First-principles data

Crystal & Space group & Theory & Orbital moment of the most magnetic atom in r2SCAN [μB] \\
\hline
Fe$_3$Ge & I4/mmm, no. 139 & r²SCAN with spin-orbit coupling in second variation & 0.047 \\
GaIr$_4$Mn$_7$ & I$\bar{4}$m2, no. 119 & r²SCAN with spin-orbit coupling in second variation & 0.020 \\
AlCo$_5$ & Cmmm, no. 65 & r²SCAN with spin-orbit coupling in second variation & 0.068 \\
CFe$_3$W & P4/mmm, no. 123 & r²SCAN with spin-orbit coupling in second variation & 0.059 \\
Mn3CrTe6 & P-31c & r²SCAN with spin-orbit coupling in second variation & 0.033 \\
Fe$_9$Hf$_2$Th & P6$_3$/mmc, no. 194 & r²SCAN with spin-orbit coupling in second variation & -0.045 \\
AlFe$_2$Os & P4/nmm, no. 129 & r²SCAN with spin-orbit coupling in second variation & 0.078 \\
Y4Co19Ir & Cmmm & r²SCAN with spin-orbit coupling in second variation & 0.093 \\
Bi$_2$MnSr & I4/mmm, no. 139 & r²SCAN with spin-orbit coupling in second variation & 0.070 \\
inverse trirutile Cr2WO6 & P42/mnm & r²SCAN with spin-orbit coupling in second variation & -0.030 \\
Co$_3$Ga & P4/mmm, no. 123 & r²SCAN with spin-orbit coupling in second variation & 0.064 \\
Fe5B2S & I4/mcm & r²SCAN with spin-orbit coupling in second variation & 0.039 \\